Computed values

1. the aqueous cleavage of the Si-N bond of SiF3-NHSiH3 (a cluster model of silicon nitride) by HF, 1 further explicit water, etchant at 1 mol/L, associative path: ωB97M-V/SMD//B3LYP-D4 (remark: this method missed its lab check; no saddle was found, so a constrained structure stands in for it) electronic energy of the fourth transition state (Si–N bond breaking) with respect to the isolated reactants -43.9 kJ/mol